Simulation summary

formula  system  method  remark  As–O stretching force constant for the nearest O among the neighbors of As and of its initial site [eV/Å²]  longitudinal force constant between As and the 2nd nearest of the O atoms neighboring it or its starting site [eV/Å²]  k$_{stretch}$(As–O) for the 3rd closest O to As among those adjacent to it or to its initial site [eV/Å²]  As–Ga stretching force constant for the nearest Ga among the neighbors of As and of its initial site [eV/Å²]  longitudinal force constant between As and the 2nd nearest of the Ga atoms neighboring it or its starting site [eV/Å²]  k$_{stretch}$(As–Ga) for the 3rd closest Ga to As among those adjacent to it or to its initial site [eV/Å²]
corundum-type Ga$_{2}$O$_{3}$  As$_{\mathrm{O}}$ defect, charge state +5, As relaxed off-center, resembling an interstitial–vacancy pair  DFT-r2SCAN  rough, as a distortion around the defect is nearly unstable  23.4  18.1  0.4  5.2  2.4  1.9